formula; space group; system; functional; formation energy [eV]
Zr5AlSn2; C2/c, No. 15; neutral Zr-on-Sn antisite, 32-atom cell, from the pure elements; PBEsol; 2.32
InGa7P5As3; Pm; neutral Ga vacancy (site 6 of 7), 32-atom cell, from the pure elements; r²SCAN+D4; 4.56